Q: What does HSE give for an oxygen–magnesium divacancy (V_O–V_Mg) in MgO (charge -1, spin 1/2, about C4v symmetry, nucleus: Mg with 5 O at 2.04 to 2.09 Å, with the most spin) (remark: the isotropic part lacks core polarization)?
A: The ²⁵Mg A-tensor eigenvalue closest to zero is -20.0 MHz, the principal value of A(²⁵Mg) with the second-largest magnitude is -20.0 MHz and the principal value of A(²⁵Mg) with the greatest magnitude is -26.3 MHz.

Q: What does HSE give for a defect pair of a Mg-on-In substitution and a F-on-O substitution (Mg_In–F_O) in c-In2O3 (charge +1, spin 1/2, on the In site with 6 O at a mean 2.18 Å, about C1 symmetry, nucleus: Mg with 5 O at 2.07 to 2.22 Å and 1 F at 2.14 Å, part of the defect, 2.22 Å from the atom with the most spin) (remark: the isotropic part lacks core polarization)?
A: The ²⁵Mg A-tensor eigenvalue closest to zero is 1.31 MHz, the principal value of A(²⁵Mg) with the second-largest magnitude is 1.96 MHz and the principal value of A(²⁵Mg) with the greatest magnitude is 1.97 MHz.